At the r2SCAN on r2SCAN+rVV10 geometries level, a surface Si atom (bonded to 4 Si, and to Hf of the adsorbate; 1.6 Å below the adsorbate-free surface's top heavy atom) beside reacted HfCl4 (split into Cl2Hf (on Si) and 2 × Cl (on Si)) on clean Si(100)-p(2×2) surface with asymmetric dimers (0.85 nm⁻² coverage) (remark: other products may be lower) shows a Bader charge of Si (ground state) of -0.28 e and a Bader charge of Si (with the core hole, counting its charge) of -1.43 e.
At the r2SCAN level, a nearest-neighbor Ge_{Si}–Oᵢ pair in β-trisilicon tetranitride (in the q = 0 charge state) shows a Bader charge of Si (mean over 2 atoms 4.0 Å from the defect's centre) of 3.12 e.
According to r2SCAN, a vacancy of O next to a vacancy of O in HfSiO4 (I41/amd) (charge 0, atom: Si with 2 O at 1.70 Å, 1.5 Å from the defect) (remark: the vacancy's electrons may be shared out unevenly) has a Bader charge of Si (ground state) of 0.86 e and a change in the Bader charge of Si (from the perfect crystal) of -2.33 e.
At the r2SCAN level, a nearest-neighbor B_{C}–Oᵢ pair in 4H-carborundum (P6₃mc, #186) (4H structure, charge state +1, at the carbon site coordinated by 4 silicon atoms at 1.89 Å) shows a Bader charge of Si (one atom 2.0 Å from the defect's centre) of 2.81 e, a Bader charge of Si (one atom 2.1 Å from the defect's centre) of 2.82 e, a Bader charge of Si (mean over 2 atoms 2.3 Å from the defect's centre) of 2.62 e, a Bader charge of C (mean over 5 atoms 3.0 Å from the defect's centre) of -2.72 e, a Bader charge of C (mean over 2 atoms 3.1 Å from the defect's centre) of -2.74 e and a Bader charge of Si (one atom 3.3 Å from the defect's centre) of 2.72 e.
According to r2SCAN on r2SCAN+rVV10 geometries, a surface Si atom (bonded to 4 O; 2.8 Å below the surface's top heavy atom; one of 7 alike) of α-quartz SiO2(0001) with 9.7 geminal silanols per nm² has a Bader charge of Si (ground state) of 3.24 e and a Bader charge of Si (with the core hole, counting its charge) of 3.53 e.
At the r2SCAN on r2SCAN+rVV10 geometries level, a Si atom (in C6H15O3Si; bonded to 3 O, and to O of the surface) of reacted Si(OEt)4 (split into C6H15O3Si (on O and Zn) and C2H5O (on Zn)) on bare amorphous InGaZnO₄ substrate (0.86 nm⁻² coverage) (remark: one small patch, and a learned potential made the glass; other products may be lower) shows a Bader charge of Si (ground state) of 3.19 e, a Bader charge of Si (with the core hole, counting its charge) of 3.39 e and an adsorbate's gain of Bader electrons with the core hole (which overstates the charge transfer) of 0.28.
According to r2SCAN, Si diffusion via vacancies in titanium monocarbide (Fm3̄m, #225) (substitutional on the C site, paired with V_C) has a Bader charge of Si (at the transition state) of -0.05 e, a magnetic moment of Si (at the transition state) of 0.0 μB, a relaxation volume (at the transition state) of 17.7 Å³, a shortest Si-C distance (at the transition state) of 1.83 Å and a shortest Si-Ti distance (at the transition state) of 2.34 Å.
According to r2SCAN, Al_{Si} in disilicon dinitride oxide (Cmc2₁, #36) (charge -1, atom: Si with 1 O at 1.58 Å and 3 N at 1.73 to 1.74 Å, 3.1 Å from the defect) has a Bader charge of Si (ground state) of 3.12 e and a change in the Bader charge of Si (from the perfect crystal) of -0.01 e.
According to r2SCAN on r2SCAN+rVV10 geometries, a Si atom (bonded to 2 F, and to 2 Ru of the surface) of intact adsorbed SiF2 on clean (110)-oriented RuAl surface (1.00 nm⁻² coverage) has a Bader charge of Si (ground state) of 1.92 e, a Bader charge of Si (with the core hole, counting its charge) of 1.26 e and an adsorbate's gain of Bader electrons with the core hole (which overstates the charge transfer) of 1.50.
At the r2SCAN on r2SCAN+rVV10 geometries level, a Si atom (in C4H10NSi; bonded to H and N, and to 3 Ru of the surface) of reacted SiH3(NEt2) (split into C4H10NSi (on Ru) and 3 × H (on Ru)) on uncovered (0001) face of ruthenium (0.99 nm⁻² coverage) (remark: other products may be lower) shows a Bader charge of Si (ground state) of 1.77 e, a Bader charge of Si (with the core hole, counting its charge) of 0.83 e and an adsorbate's gain of Bader electrons with the core hole (which overstates the charge transfer) of 1.52.
According to r2SCAN on r2SCAN+rVV10 geometries, a surface Si atom (bonded to 4 Ni and Si, and to Si of the adsorbate; 0.1 Å above the adsorbate-free surface's top heavy atom) beside intact adsorbed SiH3 on bare NiSi(010), in the setting Pnma, whose b is the shortest axis (coverage 0.89 per nm²) (remark: the thin slab distorts; the surface is metastable, as it has a lower form; at best metastable, as a reacted form is lower) has a Bader charge of Si (ground state) of 0.29 e and a Bader charge of Si (with the core hole, counting its charge) of -0.78 e.
According to r2SCAN on r2SCAN+rVV10 geometries, a surface Si atom (bonded to Si and 2 Ge, and to Zr of the adsorbate; 0.1 Å above the adsorbate-free surface's top heavy atom) beside the adsorbed product of the step Si-H* + Zr(NMe2)4 → Si-Zr(NMe2)3* + HNMe2 on hydrogen-passivated Si₀.₅Ge₀.₅(100)-2×1 surface (one H on each dimer atom) (0.82 nm⁻² coverage) (remark: one random arrangement of the alloy; the product may have lower forms) has a Bader charge of Si (ground state) of -0.09 e and a Bader charge of Si (with the core hole, counting its charge) of -0.97 e.
According to r2SCAN on r2SCAN+rVV10 geometries, a surface Si atom (bonded to Si and 4 Ti, and to Al of the adsorbate; 0.2 Å below the adsorbate-free surface's top heavy atom) beside reacted AlCl3 (inserted into a surface bond) on clean C54 TiSi₂(001) surface (0.64 nm⁻² coverage) (remark: the thin slab distorts; the surface is metastable, as it has a lower form; other products may be lower) has a Bader charge of Si (ground state) of -0.87 e and a Bader charge of Si (with the core hole, counting its charge) of -1.40 e.
At the r2SCAN on r2SCAN+rVV10 geometries level, a Si atom (bonded to 3 C and Cl) of gaseous chlorotrimethylsilane (SiMe3Cl) (gas phase, single molecule) shows a Bader charge of Si (ground state) of 2.82 e and a Bader charge of Si (with the core hole, counting its charge) of 1.92 e.